Simulation summary

Ti2V2Si2C in Cm, at 12 GPa
functional: r2SCAN
density of states within about 0.2 eV of the Fermi energy: 0.583 states/eV per atom

SbSe2 in P-3m1
functional: rev-vdW-DF2
density of states within about 0.2 eV of the Fermi energy: 0.607 states/eV per atom
mean carrier speed at the Fermi energy: 5.410 10⁵ m/s
energy relative to the C2/m phase: 55.61 meV atom⁻¹

NiPtAgCuRu4 in Pmm2
functional: LDA
density of states within about 0.2 eV of the Fermi energy: 1.605 states/eV per atom

Sn3S3Se2Te in P3m1
functional: r2SCAN+rVV10
density of states within about 0.2 eV of the Fermi energy: 0.136 states/eV per atom

GdCoPb5 in P4/mmm
functional: r2SCAN
density of states within about 0.2 eV of the Fermi energy: 0.509 states/eV per atom
spin polarization near EF: -26.56 %
highest spin magnetic moment among all atomic sites: 6.803 μ_B

Cd3PbS4 in Pm-3m
functional: LDA
density of states within about 0.2 eV of the Fermi energy: 0.138 states/eV per atom
Voigt–Reuss–Hill shear modulus: 37.87 GPa
E_VRH: 98.35 GPa
elastic stiffness coefficient c11: 159.1 GPa
elastic stiffness coefficient c12: 42.50 GPa
elastic stiffness coefficient c44: 28.18 GPa

PtWS4 in R-3m, on the lattice of PtWSe4
functional: HSE06
density of states within about 0.2 eV of the Fermi energy: 0.177 states/eV per atom

Sc8Si in I4/mmm
functional: r2SCAN+SOC
density of states within about 0.2 eV of the Fermi energy: 1.630 states/eV per atom

Ba2YZrO6 in C2/m, +0.75% biaxial strain in the (010) plane
functional: PBEsol
density of states within about 0.2 eV of the Fermi energy: 1.046 states/eV per atom
elastic strain energy: 1.062 meV atom⁻¹
average of the two in-plane principal stresses (tension taken as positive): 1.707 GPa

RbTaBr3 in P6_3/mmc
functional: rSCAN
remark: doubtful: a missing or small moment may come from starting with too little spin, or none
density of states within about 0.2 eV of the Fermi energy: 0.056 states/eV per atom

Tb3ZrAs4 in Cmmm
functional: HSE06
density of states within about 0.2 eV of the Fermi energy: 0.217 states/eV per atom
spin polarization near EF: 1.01 %
highest spin magnetic moment among all atomic sites: 6.040 μ_B

CaIr2In2 in P2_1/m
functional: r2SCAN
density of states within about 0.2 eV of the Fermi energy: 0.479 states/eV per atom
energy relative to the Fmmm phase: 51.90 meV atom⁻¹

HgTe in P6_3/mmc, at 4 GPa
functional: WC
remark: doubtful
density of states within about 0.2 eV of the Fermi energy: 0.437 states/eV per atom

NiTa2Se6 in C2/m, at 2 GPa
functional: r2SCAN+rVV10
density of states within about 0.2 eV of the Fermi energy: 0.163 states/eV per atom

ordered Cd0.8Hg0.2O in I4/m
functional: r2SCAN
density of states within about 0.2 eV of the Fermi energy: 0.135 states/eV per atom

Mn2Au3 in I4/mmm, +1% biaxial strain in the (001) plane
functional: PBEsol
density of states within about 0.2 eV of the Fermi energy: 0.437 states/eV per atom
spin polarization near EF: -26.59 %
highest spin magnetic moment among all atomic sites: 3.806 μ_B
orbital moment m_orb of the most strongly magnetic element: -0.008 μ_B
elastic strain energy: 1.592 meV atom⁻¹
average of the two in-plane principal stresses (tension taken as positive): 1.727 GPa

Bi2O2Te in I4/mmm, +2.4% biaxial strain in the (100) plane
functional: HSE06
density of states within about 0.2 eV of the Fermi energy: 0.026 states/eV per atom

ZnY2Pd3 in P4/mmm, +1% biaxial strain in the (001) plane
functional: r2SCAN
remark: doubtful: the k-mesh, or the interpolation on it, may be too coarse
density of states within about 0.2 eV of the Fermi energy: 0.461 states/eV per atom
elastic strain energy: 1.928 meV atom⁻¹
average of the two in-plane principal stresses (tension taken as positive): 1.742 GPa

ordered Cu3Si0.5Ge0.5 in Pmm2, -3% uniaxial strain along [100]
functional: LDA (VWN)
density of states within about 0.2 eV of the Fermi energy: 0.274 states/eV per atom

BaSrScTiO6 in F-43m
functional: PBEsol+U
density of states within about 0.2 eV of the Fermi energy: 0.606 states/eV per atom

CoSbTe in Pmn21
functional: PBEsol
density of states within about 0.2 eV of the Fermi energy: 0.365 states/eV per atom

Lu2CS in R-3m, on the lattice of Y2CS
functional: PBEsol
density of states within about 0.2 eV of the Fermi energy: 0.054 states/eV per atom

HfZrLiCuSn4 in Pmm2
functional: rSCAN
density of states within about 0.2 eV of the Fermi energy: 0.456 states/eV per atom

Ga3SbAs4 in P3m1, on the lattice of Ga3AlAs4
functional: LDA
density of states within about 0.2 eV of the Fermi energy: 0.341 states/eV per atom

Pt5Au3 in R-3m
functional: HSE06
remark: doubtful
density of states within about 0.2 eV of the Fermi energy: 0.540 states/eV per atom

TiNiGe in P-62m, +1.6% biaxial strain in the (10-10) plane, other dimensions held
functional: LDA
density of states within about 0.2 eV of the Fermi energy: 0.728 states/eV per atom

VPt3Zn2 in P4/mmm
functional: PBEsol
density of states within about 0.2 eV of the Fermi energy: 0.512 states/eV per atom

H2Hg2O3 in P-3m1, on the lattice of H2Cd2O3
functional: rev-vdW-DF2
density of states within about 0.2 eV of the Fermi energy: 0.267 states/eV per atom
elastic stiffness coefficient c11: 103.3 GPa
elastic stiffness coefficient c12: 79.43 GPa
elastic stiffness coefficient c13: 64.20 GPa
elastic stiffness coefficient c33: 115.6 GPa
elastic stiffness coefficient c44: -1.25 GPa

Au2Pb5 in R-3m, at 0.5 GPa
functional: HISS+SOC
density of states within about 0.2 eV of the Fermi energy: 0.369 states/eV per atom

rutile-type RuO2
functional: SCAN
density of states within about 0.2 eV of the Fermi energy: 0.494 states/eV per atom

TaSn2S6 in R-3, +2.25% shear strain between [11-20] and [0001]
functional: LDA
density of states within about 0.2 eV of the Fermi energy: 0.232 states/eV per atom

Mn2IrCo2PtAl2 in P-4m2
functional: HSE06
density of states within about 0.2 eV of the Fermi energy: 0.387 states/eV per atom
spin polarization near EF: -24.91 %
highest spin magnetic moment among all atomic sites: 3.949 μ_B